At the r²SCAN level, bcc Mo Σ5 (310)[001] symmetrical tilt grain boundary with Ta impurity (one segregated atom for every 0.78 nm² of boundary) (remark: not checked against measurements) shows a free-surface segregation energy from a substitutional site in bulk Mo (negative if bound) (solute at its most stable site on either fracture surface) of 0.00 eV.
At the r²SCAN level, Cu at the coincidence interface of Mo(110) with Ti-terminated TiN(111) (one solute atom per 0.98 nm², matched at 14:13 surface cells, rotated by 0.8°, TiN strained by 0.2% and -2.7%) (remark: not checked against measurements; an idealized interface, with no sites tried inside the TiN) shows a free-surface segregation energy from a substitutional site in bulk Mo (negative if bound) (solute on the Mo fracture surface) of -0.88 eV.